Computed values

Q: What does rev-vdW-DF2 give for cyclo[C(CH$_{2}$CH$_{3}$)(O)CHCHCHCH]* on Ir(100)?
A: The nearest surface Ir distance from adsorbate O is 2.10 angstrom, the nearest surface Ir distance from adsorbate C is 2.13 angstrom, the r$_{max}$(C–C), adsorbate-internal bonds is 1.54 angstrom and the C–O bond length in the adsorbate is 1.46 angstrom.